[HSE12] TiAu4 [I4/m], -3% uniaxial strain along [110]: calculated E_g = 0.00 eV
[hybrid DFT (HSE06)] cubic GeZr₃ [Pm3̄n]: calculated E_g = 0.00 eV [observed: GeZr3 (tP32 (Ti3P), P42/n): band gap 0 eV (a metal, no gap)]